{"formula": "orthorhombic Eu2Cu3AuGe4", "sg": "C222", "xc": "r2SCAN meta-GGA", "density of states within about 0.4 eV of the Fermi energy [states/eV per atom]": 1.336, "spin polarisation near the Fermi level [%]": 78.18, "highest spin moment of any atom [Bohr magnetons]": 6.414}
{"formula": "orthorhombic Hf3Zr6N", "sg": "Cmc21", "case": "F-for-N substitution, 1 in 4", "xc": "r2SCAN+SOC", "density of states within about 0.4 eV of the Fermi energy [states/eV per atom]": 0.742}
{"formula": "tetragonal Zr2Pt3NiSi4", "sg": "P-4m2", "case": "neutral Si vacancy (site 2 of 3), 40-atom cell", "xc": "r2SCAN+rVV10", "density of states within about 0.4 eV of the Fermi energy [states/eV per atom]": 0.442}
{"formula": "monoclinic Ir3RhSi4", "sg": "Pm", "case": "Ge-for-Si substitution (site 3 of 4), 1 in 16", "xc": "OFR2", "density of states within about 0.4 eV of the Fermi energy [states/eV per atom]": 0.375}
{"formula": "trigonal ZrMoS2Te2", "sg": "P3m1", "case": "neutral S vacancy (next to 3 Mo), 24-atom cell", "xc": "r2SCAN+rVV10", "density of states within about 0.4 eV of the Fermi energy [states/eV per atom]": 0.490}
{"formula": "orthorhombic Au3SbBi2", "sg": "Cmcm", "xc": "DFT (PBEsol)", "density of states within about 0.4 eV of the Fermi energy [states/eV per atom]": 0.417, "Voigt–Reuss–Hill shear modulus [GPa]": 20.41, "E_VRH [GPa]": 57.10, "Poisson's ratio (Voigt–Reuss–Hill average)": 0.399, "isotropic aggregate VP [km s⁻¹]": 3.074, "polycrystalline shear wave velocity [km s⁻¹]": 1.260}
{"formula": "Mo2Ru3Co2", "sg": "P3m1", "xc": "AM05", "remark": "doubtful", "density of states within about 0.4 eV of the Fermi energy [states/eV per atom]": 1.065, "spin polarisation near the Fermi level [%]": -3.05, "highest spin moment of any atom [Bohr magnetons]": 1.508}
{"formula": "tetragonal Ba2MnZn2As2O2", "sg": "I4/mmm", "case": "neutral As vacancy, 36-atom cell", "xc": "DFT (PBEsol)", "density of states within about 0.4 eV of the Fermi energy [states/eV per atom]": 0.199, "net spin magnetisation per cell [Bohr magnetons]": 17.68, "highest spin moment of any atom [Bohr magnetons]": 3.997}
{"formula": "monoclinic Zr8C3N2", "sg": "C2/m", "xc": "HSE06 hybrid DFT", "density of states within about 0.4 eV of the Fermi energy [states/eV per atom]": 0.323}
{"formula": "trigonal EuMg2Sb2", "sg": "P-3m1", "case": "La-for-Eu substitution, 1 in 6", "xc": "HSE06 hybrid DFT", "density of states within about 0.4 eV of the Fermi energy [states/eV per atom]": 0.141, "spin polarisation near the Fermi level [%]": 19.19, "net spin magnetisation per cell [Bohr magnetons]": 35.24, "highest spin moment of any atom [Bohr magnetons]": 6.951}
{"formula": "tetragonal Mn2Pd9Ag", "sg": "P4/mmm", "case": "neutral Mn on the Ag site, 48-atom cell", "xc": "DFT (PBEsol)", "density of states within about 0.4 eV of the Fermi energy [states/eV per atom]": 1.011, "spin polarisation near the Fermi level [%]": 6.56, "net spin magnetisation per cell [Bohr magnetons]": 42.51, "highest spin moment of any atom [Bohr magnetons]": 3.979}
{"formula": "Hf5ZrC4N2", "sg": "P3m1", "xc": "TM", "density of states within about 0.4 eV of the Fermi energy [states/eV per atom]": 0.173}